Compound & Space group & System & Functional & Nearest-neighbour Ru–As distance, charge state -1 [Å] & Ru dopant offset from the lattice site at q = -1 [Å] \\
\hline
cubic Al4AsSb3 & P-43m, no. 215 & substitutional Ru impurity at the Al site, chemically ordered alloy & DFT-HSE06 & 2.47 & 0.10 \\